Crystal	Space group	System	Theory	Remark	Formation energy E_f [eV]
In2SeS	R3m	neutral native indium interstitial (In_i), pure-element reservoirs, 28-atom supercell	r2SCAN+D4	doubtful: it includes the strain energy of another functional's geometry	2.05
TiNb2TaSi4	Pmm2	neutral titanium on the niobium site (Ti_Nb) (next to 6 Si and 4 Ti), pure-element reservoirs, 32-atom supercell	GGA-PBEsol	-	-0.16
NbO2	-	neutral vacancy on the oxygen sublattice (V_O) in a sheet, biaxial ε∥ = +1%, cell size 36 atoms, Nb-rich chemical potentials	r2SCAN meta-GGA	doubtful: it includes the strain energy of another functional's geometry	-0.74
Cu2O	Pn-3m	neutral O interstitial, 24-atom cell, Cu-rich	PET-OMat-S (machine-learned potential)	-	1.19
NaGe3P3	Pmc21	neutral vacancy on the germanium sublattice (V_Ge) (next to 1 Ge and 3 P), pure-element reservoirs, 28-atom supercell	DFT-LDA	doubtful: it includes the strain energy of another functional's geometry	2.20
Mg4TeSe3	R3m	neutral vacancy on the selenium sublattice (V_Se) (site 1 of 3), (0001) biaxial strain ε = -3% (indexed on the ordered crystal's axes), 32 atoms per cell, elemental reference states	AM05	-	3.92
SnGe3Si2N8	Pm	neutral N vacancy (site 4 of 8), 28-atom cell, from the pure elements	MACE-MPA-0+D3(BJ) (machine-learned potential)	-	3.35
Ga3AlSb4	Pm	neutral aluminum on the gallium site (Al_Ga) (site 2 of 6), pure-element reservoirs, 32-atom supercell	PET-OMat-S (machine-learned potential)	-	0.00
ZnS	Cm	neutral vacancy on the zinc sublattice (V_Zn) (site 5 of 5), 30-atom host supercell, Zn-rich regime	GGA-PBE	-	4.12
Cs2AgInCl6 double perovskite	-	neutral native indium interstitial (In_i), pure-element reservoirs, 30-atom supercell	PET-OMat-S (machine-learned potential)	-	0.98
WMo2Ge6	C2/m	neutral Mo-on-Ge antisite (next to 5 Ge and 5 Mo), 27-atom cell, from the pure elements	PET-OMAD-S (machine-learned potential)	-	1.97
Na2TaNbO6	R3	neutral vacancy on the oxygen sublattice (V_O) (site 2 of 2), pure-element reservoirs, 40-atom supercell	GGA-PBE	-	5.72